DFT results

1. ZrO2, polar orthorhombic phase (Pca21), (011) film, -1% biaxial strain, single domain, axis 1 = long axis, axis 3 ∥ P (fluorite reference): DFT-LDA (remark: not checked against measurements) stiffness coefficient C44 87 GPa, stiffness coefficient C55 99 GPa, stiffness coefficient C66 137 GPa